First-principles data

Crystal, Symmetry, Method, Result
orthorhombic CaAg6Al6, Immm, DFT (r2SCAN), unscreened Drude plasma energy 4.72 eV; lowest-energy plasmon 12.11 eV; −ε′/ε″ (633 nm) 0.63; total solar absorptance of an opaque surface 29 %; light transmittance τ_v of a 10 nm layer 20 %; spectral extent of optical hyperbolicity 0.00 eV
tetragonal V2FePd, P4/mmm, DFT (r2SCAN), unscreened Drude plasma energy 4.41 eV; minimum unscreened ħω_p over polarizations 2.41 eV; lowest-energy plasmon 11.30 eV; −ε′/ε″ (633 nm) 0.17; total solar absorptance of an opaque surface 34 %; light transmittance τ_v of a 10 nm layer 14 %
orthorhombic Li3Rh2Zn, Fddd, DFT (r2SCAN), unscreened Drude plasma energy 3.20 eV; minimum unscreened ħω_p over polarizations 2.17 eV; lowest-energy plasmon 8.04 eV; total solar absorptance of an opaque surface 42 %; light transmittance τ_v of a 10 nm layer 20 %; spectral extent of optical hyperbolicity 0.00 eV
monoclinic Sc4AsPS2, P2/m, DFT (r2SCAN), unscreened Drude plasma energy 4.81 eV; lowest-energy plasmon 18.55 eV; total solar absorptance of an opaque surface 55 %; light transmittance τ_v of a 10 nm layer 55 %; spectral extent of optical hyperbolicity 0.00 eV; ⟨ε_2^inter⟩ (800–2500 nm) 2.4
NaGdRhH6, F-43m, DFT (r2SCAN), unscreened Drude plasma energy 2.79 eV; lowest-energy plasmon 13.15 eV; total solar absorptance of an opaque surface 69 %; light transmittance τ_v of a 10 nm layer 83 %; ⟨ε_2^inter⟩ (800–2500 nm) 9.0
tetragonal LaMg9Ag2, I41/amd, DFT (r2SCAN), unscreened Drude plasma energy 3.27 eV; minimum unscreened ħω_p over polarizations 2.79 eV; lowest-energy plasmon 10.12 eV; −ε′/ε″ (633 nm) 1.0; total solar absorptance of an opaque surface 28 %; light transmittance τ_v of a 10 nm layer 26 %
LaNi2In2, C2/m, DFT (r2SCAN), unscreened Drude plasma energy 4.03 eV; minimum unscreened ħω_p over polarizations 3.72 eV; lowest-energy plasmon 12.09 eV; −ε′/ε″ (633 nm) 0.05; total solar absorptance of an opaque surface 43 %; light transmittance τ_v of a 10 nm layer 28 %
orthorhombic Cu2TiSn, Pmmn, DFT (r2SCAN), unscreened Drude plasma energy 3.71 eV; minimum unscreened ħω_p over polarizations 2.82 eV; lowest-energy plasmon 14.58 eV; total solar absorptance of an opaque surface 47 %; light transmittance τ_v of a 10 nm layer 33 %; spectral extent of optical hyperbolicity 0.00 eV
rhombohedral ScZrNi2Sn2, R3m, DFT (r2SCAN), unscreened Drude plasma energy 2.57 eV; minimum unscreened ħω_p over polarizations 2.19 eV; lowest-energy plasmon 14.95 eV; total solar absorptance of an opaque surface 56 %; light transmittance τ_v of a 10 nm layer 30 %; spectral extent of optical hyperbolicity 0.00 eV
tetragonal La2PdAu3Si4, P-4m2, DFT (r2SCAN), unscreened Drude plasma energy 4.24 eV; minimum unscreened ħω_p over polarizations 2.92 eV; lowest-energy plasmon 13.72 eV; total solar absorptance of an opaque surface 44 %; light transmittance τ_v of a 10 nm layer 24 %; spectral extent of optical hyperbolicity 0.00 eV
tetragonal Sc2AgAu, P4/mmm, DFT (r2SCAN), unscreened Drude plasma energy 5.24 eV; minimum unscreened ħω_p over polarizations 5.10 eV; lowest-energy plasmon 11.58 eV; −ε′/ε″ (633 nm) 0.47; total solar absorptance of an opaque surface 42 %; light transmittance τ_v of a 10 nm layer 57 %
tetragonal Pd3ZnIn2, P4/mmm, DFT (r2SCAN), unscreened Drude plasma energy 7.26 eV; minimum unscreened ħω_p over polarizations 6.73 eV; lowest-energy plasmon 11.95 eV; −ε′/ε″ (633 nm) 1.9; total solar absorptance of an opaque surface 27 %; light transmittance τ_v of a 10 nm layer 59 %
orthorhombic CaYNi2, Amm2, DFT (r2SCAN), unscreened Drude plasma energy 3.41 eV; minimum unscreened ħω_p over polarizations 2.27 eV; lowest-energy plasmon 8.02 eV; −ε′/ε″ (633 nm) 0.15; total solar absorptance of an opaque surface 43 %; light transmittance τ_v of a 10 nm layer 27 %
tetragonal YbRh2Ge2, I4/mmm, DFT (r2SCAN), unscreened Drude plasma energy 3.70 eV; minimum unscreened ħω_p over polarizations 3.32 eV; lowest-energy plasmon 14.83 eV; total solar absorptance of an opaque surface 44 %; light transmittance τ_v of a 10 nm layer 31 %; spectral extent of optical hyperbolicity 0.00 eV
orthorhombic Sr2RhPdZn, Imm2, DFT (r2SCAN), unscreened Drude plasma energy 4.23 eV; minimum unscreened ħω_p over polarizations 3.44 eV; lowest-energy plasmon 6.79 eV; −ε′/ε″ (633 nm) 0.17; total solar absorptance of an opaque surface 47 %; light transmittance τ_v of a 10 nm layer 39 %
Zr4Rh7Ge6, Im-3m, DFT (r2SCAN), unscreened Drude plasma energy 2.05 eV; lowest-energy plasmon 18.45 eV; total solar absorptance of an opaque surface 46 %; light transmittance τ_v of a 10 nm layer 16 %; ⟨ε_2^inter⟩ (800–2500 nm) 21